DFT results

Calculations on Fe4Co5Ga (C2/m, monoclinic) with r2SCAN yield a formation energy per atom of -0.24 eV/atom. Calculations on Ba4PbO5 (I4, tetragonal) with r²SCANh yield a formation energy per atom of -2.45 eV/atom. Calculations on Lu(SeO3)F (P21/m) with r2SCAN yield a formation energy per atom of -2.54 eV/atom. With r²SCAN+U, we obtain for AuV2F3 (I4/mmm, tetragonal) a formation energy per atom of -1.58 eV/atom. With r2SCAN, we obtain for Ru2VGa (P4/mmm, tetragonal) a formation energy per atom of -0.49 eV/atom. With r2SCAN, we obtain for SrCa2WO6 (R3, rhombohedral) a formation energy per atom of -3.03 eV/atom. With r2SCAN, we obtain for MnCo2H3 (Pmmm) a formation energy per atom of -0.01 eV/atom. With rev-vdW-DF2, we obtain for PdGa2I8 (C2/m, monoclinic) a formation energy per atom of -0.38 eV/atom. Calculations on EuAgBi (P63mc, hexagonal) with r2SCAN yield a formation energy per atom of -0.69 eV/atom. With r²SCAN+U, we obtain for MgFeO3 (R3) a formation energy per atom of -1.98 eV/atom. Calculations on B5PSe2S2 (P3m1, trigonal) with r²SCAN+rVV10 yield a formation energy per atom of -0.34 eV/atom. Calculations on Rb2KAs7 (R3) with HSEsol yield a formation energy per atom of -0.34 eV/atom. With r2SCAN, we obtain for zirconium monohydride (ZrH) (P-43n, cubic) (nonmagnetic calculation) a formation energy per atom of -0.42 eV/atom. With r²SCAN+rVV10, we obtain for Ba4SbI5 (Immm, orthorhombic) a formation energy per atom of -1.89 eV/atom. Calculations on CaZr2Zn6 (P6/mmm, hexagonal) with PBE yield a formation energy per atom of -0.33 eV/atom. With r2SCAN, we obtain for Li5TlO4 (Pmmn, orthorhombic) a formation energy per atom of -1.64 eV/atom.